Computed values

formula; space group; case; functional; remark; result; experimental value
orthorhombic GeSe2Sn; Pmc21; atomically thin sheet, 2 layers; r²SCAN+rVV10; doubtful; valence band maximum below the vacuum level 4.99 eV; -
monoclinic BiSb3Se3Te3; Cm; atomically thin sheet, 2 layers; PET-OMAD-S+D3(BJ) (machine-learned potential); -; energy of cleavage 0.72 J/m^2; -
HfZrP2I2; -; sheet; DFT (PBEsol); -; "length of lattice vector a 3.872 Å; b 6.840 Å; mean nearest-neighbor separation 2.662 Å; geometric thickness (center to center of the outermost atoms) 3.478 Å; average nearest-neighbor distance around I (CN = 3) 3.030 Å"; -
chalcopyrite CGSe; -; (110) slab, 7.9 Å film; r2SCAN meta-GGA; -; computed minimum vertical band gap 1.403 eV; bulk CuGaSe2 (I-42d): band gap 1.63 eV
hexagonal MoSe4Ta; P-6m2; Cl on the Se site (next to 3 Ta), 1 in 16; r2SCAN meta-GGA; doubtful: it includes the strain energy of another functional's geometry; substitutional energy -1.01 eV; -
orthorhombic ClGe2N; Pmn21; atomically thin sheet, 1 layer; HSE06@PBE; -; CBM depth below vacuum 4.30 eV; -
trigonal Al10NbW; P312; -; DFT (PBE); doubtful; near-Fermi-level density of states (DOS, window half-width ≈ 0.4 eV) 0.296 states/eV per atom; -
tetragonal AsMgNa; P4/nmm; neutral Mg-on-Na antisite, under -2.4% of biaxial strain in the (001) plane, 24-atom cell; DFT (PBE); -; "average nearest-neighbor outward relaxation at the defect site -0.024 Å; largest displacement of a host atom 0.142 Å"; -